Q: What does r2SCAN ΔSCF give for a Zn atom (neighbours O at 1.99, 2.00 and 2.00 Å; H at 1.74 Å; nearest metal Zn at 2.91 Å; 1.74 Å from the defect) at an O vacancy holding one H (charge +1; as H on metal; the missing O was bonded to 2 In and 2 Zn; nearest metals Zn at 1.9 Å, In at 2.1 Å, In at 2.2 Å, Zn at 2.7 Å and Zn at 3.4 Å) in amorphous InZnO_x (In/Zn = 1/2) (remark: not checked against measurements; a learned potential made the glass; includes a lasting rearrangement of the glass; without the cell's charged background, about 0.2 eV higher per unit of positive charge)?
A: The Zn 2p core-level shift (CLS) from the mean Zn binding energy in the pristine film is 0.21 eV.